{"compound": "(11-1)-oriented Ag8Cd15Ga8PbS32 surface", "space_group": "P1", "method": "r2SCAN", "surface energy σ [J m-2]": 0.37}
{"compound": "(11-20)-oriented B2MgNi3 surface", "space_group": "P6422", "system": "no spin", "method": "r2SCAN", "surface energy σ [J m-2]": 2.37}
{"compound": "(110)-oriented CdPSbSn surface", "space_group": "Cc", "method": "r2SCAN+rVV10", "remark": "may be polar", "surface energy σ [J m-2]": 0.65}
{"compound": "Zn3AlAsS3", "space_group": "R3m", "system": "(11-23) surface", "method": "r2SCAN", "remark": "may be polar", "surface energy σ [J m-2]": 0.79}
{"compound": "HfTaV4", "space_group": "F-43m", "system": "(331) surface", "method": "r2SCAN", "surface energy σ [J m-2]": 2.43}
{"compound": "(107)-oriented Gd3Pd4Si4 surface", "space_group": "Immm", "method": "r2SCAN+rVV10", "surface energy σ [J m-2]": 1.53}
{"compound": "(001)-oriented ThCr2Si2-type Ir2LaSi2 surface", "system": "another cut", "method": "PBEsol", "surface energy σ [J m-2]": 1.56}
{"compound": "Ag2HgSiTeSe3", "space_group": "P1", "system": "(001) surface", "method": "r2SCAN+rVV10", "remark": "may be polar", "surface energy σ [J m-2]": 0.41}